Simulation summary

Within SevenNet-l3i5+D3(BJ) (machine-learned potential), InAlO3 [#8] is found to have a volume of 11.2 Å³ per atom.
Within HSE06, a sheet of MoSTe (cell parameters taken from HfSTe) is found to have a net magnetic moment of 0.70 μB per atom.